Simulation summary

Crystal & System & Functional & Remark & log10 of the number of barrier crossings per second per free site from the gas at 1 Torr and 100 °C & log10 of the number of barrier crossings per second per free site from the gas at 1 Torr and 200 °C & log10 of the number of barrier crossings per second per free site from the gas at 1 Torr and 300 °C & log10 of the number of barrier crossings per second per free site from the gas at 1 Torr and 400 °C & log10(k/s⁻¹) from the adsorbed state at 100 °C & log10(k/s⁻¹) from the adsorbed state at 200 °C \\
\hline
α-quartz SiO2(0001) with 9.7 geminal silanols per nm² & reaction O-H* + WF6 → O-WF5* + HF (first ligand exchange), 1.44 nm² cell & transition-state theory on HSE06-D3(BJ)//r²SCAN+rVV10 & r2SCAN+rVV10 missed its lab check on barriers; a lower path may exist & -7.3 & -5.7 & -4.6 & -3.9 & -0.3 & 2.0 \\